compound & symmetry & system & method & remark & result \\
\hline
La3NbO7 & Cmcm & - & PBE & - & directional harmonic mean hole mass ⟨1/mh*⟩⁻¹ 2.224 m₀ \\
La3YO6 & Pm & - & SCAN & - & computed min. direct gap 4.395 eV \\
CuSn3O4 & - & nanosheet & PBEsol & - & D(E) averaged from about 0.2 eV below to about 0.2 eV above EF 0.211 states/eV per atom; near-EF spin polarization 14.97 %; largest atomic spin magnetic moment 0.265 μB \\
CuAu-ordered Ga0.5Al0.5N & - & (110) biaxial strain, ε = -1% & GW (G0W0@PBE) & - & computed min. direct gap 3.878 eV \\
WNb2CN2 & C2 & - & rSCAN & doubtful: it includes the strain energy of another functional's geometry & ΔHf -0.9 eV/atom \\
Mo2RhPtAl4 & R-3m & external pressure of 12 GPa & PBE & - & average volume per atom 14 Å3/atom \\
Li3Hg2SbO6 & C2/m & - & LDA & - & directional harmonic mean hole mass ⟨1/mh*⟩⁻¹ 1.189 m₀ \\
InGaAl2O6 & R3 & - & MACE-MPA-0+D3(BJ) (machine-learned potential) & - & elastic constant C44 93.67 GPa; ν_VRH 0.290; polycrystalline P-wave velocity 7.786 km/s; transverse elastic wave velocity in the polycrystal 4.233 km/s; Debye temperature derived from elastic moduli 655.5 K \\